Compound, Space group, Case, Theory, Result
PtPdNi4, F-43m, constrained to the MnPdNi4 lattice, PBEsol+SOC, "density of states within about 0.2 eV of the Fermi level 1.699 states/eV per atom; largest spin moment on one atom 0.614 μB; largest orbital moment on one atom, in size 0.141 μB"
Er2In2S, R-3m, -, DFT-HSE06, density of states within about 0.2 eV of the Fermi level 1.112 states/eV per atom; spin polarisation near the Fermi level -74.11 %; largest spin moment on one atom 2.142 μB
Fe3PdO, Pm-3m, constrained to the Fe3PdN lattice, MS-PBEl, density of states within about 0.2 eV of the Fermi level 0.729 states/eV per atom; spin polarisation near the Fermi level -74.76 %; largest spin moment on one atom 2.679 μB
CaCu2Zn2B, P4/mmm, -, DFT-HSE06, density of states within about 0.2 eV of the Fermi level 0.215 states/eV per atom; shear modulus (Hill average) 43.21 GPa; Young's modulus (Hill average) 110.8 GPa; elastic constant C11 194.9 GPa; elastic constant C12 22.00 GPa; elastic constant C13 46.19 GPa